Simulation summary

When Cu2VO3(PO4) (space group No. 8) is calculated with r²SCAN+U, the mean local plus induced spin moment per Cu atom is 1 μB. When K3TaSe2S2 (space group No. 42) is calculated with r²SCAN+rVV10, the cell volume per atom is 30.1 Å³ per atom. When intermetallic TiPt4Al3 (space group No. 51) is calculated with DFT (r2SCAN), the Ti 3d partial density of states at the Fermi level per eV per Ti atom is 1.08, the Pt 5d partial density of states at the Fermi level per eV per Pt atom is 0.29 and the Al 3p partial density of states at the Fermi level per eV per Al atom is 0.24. We ran DFT (r2SCAN) on Ti3RuO8 (space group Immm) and found that its largest magnetic moment from the spin density integrated over an atomic sphere is 1.08 μB. When intermetallic Ca3AgAu (space group No. 6) is calculated with DFT (r2SCAN), the average Bader volume of Ca is 19.5 Å^3, the average Bader volume of Ag is 42.5 Å^3 and the average Bader volume of Au is 49.7 Å^3. We ran DFT (r2SCAN) on AcH(CN2) (space group No. 11) and found that its energy above the hull (EAH) is 0.0 meV atom⁻¹, its E_coh per atom is 5.50 eV/atom, its ρ_calc is 6.16 g/cm3 and its heat of formation with spin-orbit effects included is -0.888 eV/atom. We ran r²SCAN+U on potassium plutonium oxide (KPuO4) (space group No. 15) and found that its cell volume per atom is 16.0 Å³ per atom. When yttrium platinum germanide (YPtGe) (space group No. 62) is calculated with DFT (r2SCAN), the number of electrons in occupied 4d states per Y atom is 2.0, the mean energy of the filled yttrium 4d states measured from the Fermi level is -2.85 eV, the number of electrons in occupied 5d states per Pt atom is 8.9, the mean energy of the filled platinum 5d states measured from the Fermi level is -3.74 eV, the number of electrons in occupied 4s states per Ge atom is 1.4 and the mean energy of the filled germanium 4s states measured from the Fermi level is -9.14 eV.